Calculated properties

WC run on AsNO (Cc), on the lattice of PNO finished: calculated band gap E_g = 2.84 eV
MS2 run on Ni2Li7 (P-31m) finished: N(E) within ~0.2 eV of E_F = 0.617 states/eV per atom
Stillinger-Weber (force field) run on ordered Cd0.5Hg0.5S0.5Se0.5 (P2221) finished: volume per atom = 26.4 A^3/atom
PET-MAD-S 1.6 (machine-learned potential) run on La2SSe2 (C2/m) finished: lowest zone-centre optic mode frequency (negative when imaginary) = 42.36 1/cm